Compound & System & Functional & Remark & TS energy relative to separated reactants [eV] & Reaction barrier from the adsorbed state [eV] & Change in transition-state energy due to the inhibitor (inhibited − uninhibited, most favorable site on each) [eV] & Energy of the adsorbed products relative to the separated reactants [eV] & Reaction energy between isolated reactants and isolated products [eV] \\
\hline
amorphous SiO2 with 4.1 OH per nm² & reaction Mo(CO)6 → Mo(CO)5* + CO at a full inhibitor layer of 1,2,4-triazole (bound by triazole + OH* → C2H2N3* + H2O; 3.4 per nm²), 1.45 nm² cell & rev-vdW-DF2//r2SCAN+rVV10 & not checked against measurements; one patch of a glass that a learned potential made; the slab has a lower form & 1.32 & 1.81 & 0.80 & 1.09 & 1.24 \\